Simulation summary

At the DFT-LDA level, Mg4La4BiSb3O2 (space group Amm2) (remark: doubtful: it includes the strain energy of another functional's geometry) shows an energy of mixing from Mg2La2Sb2O and Mg2La2Bi2O in the I4/mmm structure of 1.282 meV/atom.